Computed values

Mg2Cd2S3Se [C2] by PBEsol -> m_h* (harmonic average over directions) 0.476 m_0, energy relative to the ordered Amm2 structure 0.177 meV/atom
Ni2Ag2In5Bi [P3m1] by HSE12s+SOC -> density of states within about 0.2 eV of the Fermi energy 0.361 states/eV per atom